DFT results

Q: What does r²SCAN+SOC give for a Hf1 Ir2 Sc1(110) slab (No. 123) (8.8 Å film)?
A: The work function is 4.27 eV.